{"compound": "TiAuP", "space_group": "P21/m", "method": "r2SCAN+rVV10", "calculated electronic band gap [eV]": 0.00}
{"compound": "CdCuInMgSe₄", "space_group": "I4̄, No. 82", "method": "an optimally tuned hybrid with spin-orbit coupling", "calculated electronic band gap [eV]": 1.86}
{"compound": "AsO₅V", "space_group": "P4/n, No. 85", "method": "hybrid DFT (HSE06)", "calculated electronic band gap [eV]": 3.61}
{"compound": "Mg2Al4ZrTiN8", "space_group": "P1", "method": "hybrid DFT (HSE06)", "calculated electronic band gap [eV]": 4.46}
{"compound": "CCoNa", "space_group": "Cmce, No. 64", "method": "DFT (r2SCAN)", "calculated electronic band gap [eV]": 0.00}
{"compound": "S₃V₂", "space_group": "C2/c, No. 15", "method": "DFT (r2SCAN)", "calculated electronic band gap [eV]": 0.00}
{"compound": "BiF₆RbTl", "space_group": "P2₁/c, No. 14", "method": "DFT (r2SCAN)", "calculated electronic band gap [eV]": 1.72}
{"compound": "InO₂Ta", "space_group": "Pmm2, No. 25", "method": "DFT (r2SCAN)", "calculated electronic band gap [eV]": 0.00}
{"compound": "BiPbRb", "space_group": "Pnma, No. 62", "method": "hybrid DFT (HSE06)", "calculated electronic band gap [eV]": 1.10}
{"compound": "AgCsMoS₄", "space_group": "P2, No. 3", "method": "hybrid DFT (HSE06)", "calculated electronic band gap [eV]": 1.10}
{"compound": "Ge₂LiP₃", "space_group": "Cmc2₁, No. 36", "method": "hybrid DFT (HSE06)", "calculated electronic band gap [eV]": 1.71}
{"compound": "Sb₂Se₅W", "space_group": "P3, No. 143", "method": "r2SCAN+rVV10", "calculated electronic band gap [eV]": 0.26}
{"compound": "rhombohedral BiAlO3", "space_group": "R3c", "method": "hybrid DFT (HSE06)", "calculated electronic band gap [eV]": 4.06}
{"compound": "SrCaMoO5", "space_group": "P212121", "method": "DFT (r2SCAN)", "calculated electronic band gap [eV]": 3.32}
{"compound": "Fe₆TaW", "space_group": "R3̄m, No. 166", "method": "DFT (r2SCAN)", "calculated electronic band gap [eV]": 0.00}
{"compound": "Ag₂O₅Si", "space_group": "P4/mmm, No. 123", "method": "DFT (r2SCAN)", "calculated electronic band gap [eV]": 0.00}